First-principles data

[GGA-PBEsol] interstitial S at the asymmetric 52.2° grain boundary (3 -4 0)/(2 -11 10) (Σ75) in fcc Cu, site ranked 9 of 62 from the most stable by a learned potential, 1.04 solute atoms per nm² (remark: not checked against measurements; the solute changed the boundary's structure): ΔE_seg (reference: solute at its most stable site in bulk Cu, negative = favourable) = -0.73 eV